DFT results

At the scalar-relativistic LDA level, a two-atom system of uncharged Zn and Ag in free space (lowest electronic state found, classical scattering by the repulsive part of the potential, by centre-of-mass energy) (remark: not checked against measurements) shows a momentum-transfer cross section (at 100 eV) of 4.32 Å², a momentum-transfer cross section (at 300 eV) of 2.74 Å², a momentum-transfer cross section (at 1000 eV) of 1.48 Å² and a momentum-transfer cross section (at 3000 eV) of 0.798 Å².
At the scalar-relativistic MP2 level, an isolated pair of neutral H and In atoms (lowest electronic state found, classical scattering by the repulsive part of the potential, by centre-of-mass energy) (remark: not checked against measurements) shows a momentum-transfer cross section (at 100 eV) of 1.11 Å², a momentum-transfer cross section (at 300 eV) of 0.531 Å², a momentum-transfer cross section (at 1000 eV) of 0.196 Å² and a momentum-transfer cross section (at 3000 eV) of 0.0627 Å².
According to scalar-relativistic r2SCAN, a two-atom system of uncharged Ge and In in free space (lowest electronic state found, classical scattering by the repulsive part of the potential, by centre-of-mass energy) (remark: not checked against measurements) has a momentum-transfer cross section (at 100 eV) of 4.49 Å², a momentum-transfer cross section (at 300 eV) of 2.91 Å² and a momentum-transfer cross section (at 1000 eV) of 1.61 Å².
At the scalar-relativistic r2SCAN level, an isolated pair of neutral Be and Sb atoms (lowest electronic state found, classical scattering by the repulsive part of the potential, by centre-of-mass energy) (remark: not checked against measurements) shows a momentum-transfer cross section (at 100 eV) of 2.52 Å², a momentum-transfer cross section (at 300 eV) of 1.37 Å², a momentum-transfer cross section (at 1000 eV) of 0.603 Å² and a momentum-transfer cross section (at 3000 eV) of 0.248 Å².
According to scalar-relativistic CCSD(T), a two-atom system of uncharged C and Rh in free space (lowest electronic state found, classical scattering by the repulsive part of the potential, by centre-of-mass energy) (remark: not checked against measurements) has a momentum-transfer cross section (at 100 eV) of 2.28 Å², a momentum-transfer cross section (at 300 eV) of 1.43 Å², a momentum-transfer cross section (at 1000 eV) of 0.695 Å² and a momentum-transfer cross section (at 3000 eV) of 0.306 Å².
According to scalar-relativistic MP2, a two-atom system of uncharged Ar and Ge in free space (lowest electronic state found, classical scattering by the repulsive part of the potential, by centre-of-mass energy) (remark: not checked against measurements) has a momentum-transfer cross section (at 100 eV) of 3.74 Å², a momentum-transfer cross section (at 300 eV) of 2.12 Å² and a momentum-transfer cross section (at 1000 eV) of 1.06 Å².
According to scalar-relativistic CCSD(T), a two-atom system of uncharged I and Ba in free space (lowest electronic state found, classical scattering by the repulsive part of the potential, by centre-of-mass energy) (remark: not checked against measurements) has a momentum-transfer cross section (at 100 eV) of 6.88 Å² and a momentum-transfer cross section (at 300 eV) of 4.14 Å².
According to scalar-relativistic MP2, a two-atom system of uncharged Cu and Se in free space (lowest electronic state found, classical scattering by the repulsive part of the potential, by centre-of-mass energy) (remark: not checked against measurements) has a momentum-transfer cross section (at 100 eV) of 3.60 Å².
According to scalar-relativistic ωB97M-V, an isolated pair of neutral Cs and Tl atoms (lowest electronic state found, classical scattering by the repulsive part of the potential, by centre-of-mass energy) (remark: not checked against measurements) has a momentum-transfer cross section (at 100 eV) of 6.35 Å², a momentum-transfer cross section (at 300 eV) of 4.07 Å², a momentum-transfer cross section (at 1000 eV) of 2.37 Å² and a momentum-transfer cross section (at 3000 eV) of 1.32 Å².
According to scalar-relativistic PBE0, a two-atom system of uncharged Cl and Ag in free space (lowest electronic state found, classical scattering by the repulsive part of the potential, by centre-of-mass energy) (remark: not checked against measurements) has a momentum-transfer cross section (at 100 eV) of 3.83 Å², a momentum-transfer cross section (at 300 eV) of 2.38 Å², a momentum-transfer cross section (at 1000 eV) of 1.29 Å² and a momentum-transfer cross section (at 3000 eV) of 0.626 Å².
At the scalar-relativistic ωB97M-V level, a two-atom system of uncharged H and Zn in free space (lowest electronic state found, classical scattering by the repulsive part of the potential, by centre-of-mass energy) (remark: not checked against measurements) shows a momentum-transfer cross section (at 100 eV) of 0.763 Å², a momentum-transfer cross section (at 300 eV) of 0.349 Å², a momentum-transfer cross section (at 1000 eV) of 0.127 Å² and a momentum-transfer cross section (at 3000 eV) of 0.0391 Å².
According to scalar-relativistic LDA, an isolated pair of neutral Be and P atoms (lowest electronic state found, classical scattering by the repulsive part of the potential, by centre-of-mass energy) (remark: not checked against measurements) has a momentum-transfer cross section (at 100 eV) of 1.59 Å², a momentum-transfer cross section (at 300 eV) of 0.766 Å², a momentum-transfer cross section (at 1000 eV) of 0.298 Å² and a momentum-transfer cross section (at 3000 eV) of 0.0967 Å².
According to scalar-relativistic PBE0, an isolated pair of neutral Ga and Cd atoms (lowest electronic state found, classical scattering by the repulsive part of the potential, by centre-of-mass energy) (remark: not checked against measurements) has a momentum-transfer cross section (at 100 eV) of 4.46 Å², a momentum-transfer cross section (at 300 eV) of 2.86 Å², a momentum-transfer cross section (at 1000 eV) of 1.55 Å² and a momentum-transfer cross section (at 3000 eV) of 0.821 Å².
At the scalar-relativistic ωB97M-V level, an isolated pair of neutral He and Si atoms (lowest electronic state found, classical scattering by the repulsive part of the potential, by centre-of-mass energy) (remark: not checked against measurements) shows a momentum-transfer cross section (at 100 eV) of 1.11 Å², a momentum-transfer cross section (at 300 eV) of 0.485 Å², a momentum-transfer cross section (at 1000 eV) of 0.144 Å² and a momentum-transfer cross section (at 3000 eV) of 0.0414 Å².
According to scalar-relativistic r2SCAN, a two-atom system of uncharged Ta and Os in free space (lowest electronic state found, classical scattering by the repulsive part of the potential, by centre-of-mass energy) (remark: not checked against measurements) has a momentum-transfer cross section (at 100 eV) of 4.95 Å², a momentum-transfer cross section (at 300 eV) of 3.46 Å², a momentum-transfer cross section (at 1000 eV) of 2.13 Å² and a momentum-transfer cross section (at 3000 eV) of 1.27 Å².
At the scalar-relativistic CCSD(T) level, a two-atom system of uncharged Na and Xe in free space (lowest electronic state found, classical scattering by the repulsive part of the potential, by centre-of-mass energy) (remark: not checked against measurements) shows a momentum-transfer cross section (at 100 eV) of 3.91 Å², a momentum-transfer cross section (at 300 eV) of 2.27 Å² and a momentum-transfer cross section (at 1000 eV) of 1.13 Å².
According to scalar-relativistic PBE0, a two-atom system of uncharged Ta and W in free space (lowest electronic state found, classical scattering by the repulsive part of the potential, by centre-of-mass energy) (remark: not checked against measurements) has a momentum-transfer cross section (at 100 eV) of 4.91 Å², a momentum-transfer cross section (at 300 eV) of 3.40 Å², a momentum-transfer cross section (at 1000 eV) of 2.10 Å² and a momentum-transfer cross section (at 3000 eV) of 1.25 Å².
At the scalar-relativistic ωB97M-V level, an isolated pair of neutral Fe and Ni atoms (lowest electronic state found, classical scattering by the repulsive part of the potential, by centre-of-mass energy) (remark: not checked against measurements) shows a momentum-transfer cross section (at 100 eV) of 3.11 Å², a momentum-transfer cross section (at 300 eV) of 1.93 Å², a momentum-transfer cross section (at 1000 eV) of 1.05 Å² and a momentum-transfer cross section (at 3000 eV) of 0.558 Å².
At the scalar-relativistic CCSD(T) level, a two-atom system of uncharged C and Hg in free space (lowest electronic state found, classical scattering by the repulsive part of the potential, by centre-of-mass energy) (remark: not checked against measurements) shows a momentum-transfer cross section (at 100 eV) of 2.85 Å², a momentum-transfer cross section (at 300 eV) of 1.70 Å², a momentum-transfer cross section (at 1000 eV) of 0.857 Å² and a momentum-transfer cross section (at 3000 eV) of 0.397 Å².
According to scalar-relativistic CCSD(T), a two-atom system of uncharged Be and Tc in free space (lowest electronic state found, classical scattering by the repulsive part of the potential, by centre-of-mass energy) (remark: not checked against measurements) has a momentum-transfer cross section (at 100 eV) of 2.18 Å², a momentum-transfer cross section (at 300 eV) of 1.20 Å², a momentum-transfer cross section (at 1000 eV) of 0.534 Å² and a momentum-transfer cross section (at 3000 eV) of 0.220 Å².
At the scalar-relativistic Hartree-Fock level, an isolated pair of neutral Rb and Lu atoms (lowest electronic state found, classical scattering by the repulsive part of the potential, by centre-of-mass energy) (remark: not checked against measurements) shows a momentum-transfer cross section (at 100 eV) of 5.34 Å², a momentum-transfer cross section (at 300 eV) of 3.24 Å², a momentum-transfer cross section (at 1000 eV) of 1.78 Å² and a momentum-transfer cross section (at 3000 eV) of 0.989 Å².
According to scalar-relativistic Hartree-Fock, an isolated pair of neutral Na and Hg atoms (lowest electronic state found, classical scattering by the repulsive part of the potential, by centre-of-mass energy) (remark: not checked against measurements) has a momentum-transfer cross section (at 100 eV) of 3.94 Å², a momentum-transfer cross section (at 300 eV) of 2.34 Å², a momentum-transfer cross section (at 1000 eV) of 1.19 Å² and a momentum-transfer cross section (at 3000 eV) of 0.593 Å².
At the scalar-relativistic ωB97M-V level, an isolated pair of neutral P and Se atoms (lowest electronic state found, classical scattering by the repulsive part of the potential, by centre-of-mass energy) (remark: not checked against measurements) shows a momentum-transfer cross section (at 100 eV) of 3.58 Å², a momentum-transfer cross section (at 300 eV) of 2.05 Å², a momentum-transfer cross section (at 1000 eV) of 1.02 Å² and a momentum-transfer cross section (at 3000 eV) of 0.479 Å².
According to scalar-relativistic PBE0, a two-atom system of uncharged Lu and Bi in free space (lowest electronic state found, classical scattering by the repulsive part of the potential, by centre-of-mass energy) (remark: not checked against measurements) has a momentum-transfer cross section (at 100 eV) of 6.02 Å², a momentum-transfer cross section (at 300 eV) of 3.89 Å², a momentum-transfer cross section (at 1000 eV) of 2.27 Å² and a momentum-transfer cross section (at 3000 eV) of 1.32 Å².